With PBEsol on HSE06 geometries, we obtain for a Cu-for-Ti substitution in anatase (TiO$_{2}$) (charge -1, spin 1, about D2d symmetry, nucleus: Ti with 6 O at 1.90 to 2.01 Å, 3.01 Å from the atom with the most spin, mean of 4 alike) (remark: not checked against measurements) an e²qQ/h of ⁴⁷Ti of -7.00 MHz.